{"compound": "Co4ZnGa3", "space_group": "P4/mmm, #123", "method": "HISS", "remark": "without LO-TO splitting", "top optical phonon [cm⁻¹]": 292}
{"compound": "Ca6In2O", "space_group": "Fm-3m, #225", "method": "DFT-PBEsol", "remark": "without LO-TO splitting", "top optical phonon [cm⁻¹]": 298}